Computed values

Q: What does HISS give for hydrogen interstitial close to the amorphous HfO₂/amorphous SiO₂ interface (distance to interface 1 = 1.8 Å, in a-HfO₂, CN(O) = 1 at q = +1, CN(Hf) = 2 at q = -1) (remark: one site in one model; a metastable level in HSE06; the H stays a proton, with its electrons on the stack's own atoms; not converged with the cell's size; the same calculation in HSE06 missed its lab check)?
A: The ε(0/-1) − E_VBM, a-HfO₂ is 3.55 eV.

Task: estimate the HISS result for V_O with added H near the a-HfO₂/a-Al₂O₃ interface (a-Al₂O₃ side of interface 1, d = 0.9 Å) (remark: one site in one model; a metastable level in HSE06; the glass itself may hold the carrier; the same calculation in HSE06 missed its lab check).
Answer: ε(+1/0) − E_VBM, a-HfO₂ 5.63 eV